{"compound": "(1 0 0)-oriented Nb₂WSi₂ surface", "space_group": "P4/mbm, tetragonal", "system": "13.1-Å-thick slab", "method": "SevenNet-0 (machine-learned potential)", "surface energy γ [J/m2]": 2.40}
{"compound": "V4CrMn3", "space_group": "P4/mmm", "system": "(110) surface, 8.0 Å film", "method": "HSE06 hybrid DFT", "remark": "doubtful: it includes the strain energy of another functional's geometry", "surface energy γ [J/m2]": 3.70}
{"compound": "(1 1 0)-oriented K₃In₂Br₅ surface", "space_group": "I4/mmm, tetragonal", "system": "13.0-Å-thick slab", "method": "PET-OMat-S (machine-learned potential)", "surface energy γ [J/m2]": 0.07}
{"compound": "Cu2AlBS4", "space_group": "I-4", "system": "(100) surface, 10.1 Å film", "method": "MS1", "remark": "doubtful: it includes the strain energy of another functional's geometry", "surface energy γ [J/m2]": 1.07}